1. substitutional Nb on one Si site 2.5 Å below the Si-terminated (112) surface of tetragonal MoSi$_2$: rev-vdW-DF2 height of Nb above the clean surface's top atoms -2.39 Å, displacement of Nb from the lattice site 0.17 Å, distance from Nb to the nearest Si 2.64 Å, distance from Nb to the nearest Mo 2.65 Å, Bader charge of Nb 0.86 e, largest displacement of a host atom 0.68 Å
2. Ni/Si-terminated NiSi(111) with one Ni atom 4.0 Å below the surface replaced by Nb, lattice constants ordered b < a < c: rev-vdW-DF2 height of Nb above the clean surface's top atoms -3.74 Å, displacement of Nb from the lattice site 0.34 Å, distance from Nb to the nearest Si 2.44 Å, distance from Nb to the nearest Ni 2.69 Å, Bader charge of Nb 0.74 e, largest displacement of a host atom 0.33 Å
3. Nb in place of one Sc atom 4.9 Å below the Al/Sc-terminated Al3Sc(111) surface: rev-vdW-DF2 height of Nb above the clean surface's top atoms -4.94 Å, displacement of Nb from the lattice site 0.02 Å, distance from Nb to the nearest Al 2.87 Å, Bader charge of Nb -0.19 e, largest displacement of a host atom 0.06 Å